DFT results

Formula & Symmetry & Theory & Calculated VBM–CBM gap [eV] \\
\hline
NbW$_{2}$Mo & Immm & HISS & 0.0 \\
Pd$_{8}$CdGa$_{3}$ & P1 & optPBE-vdW & 0.0 \\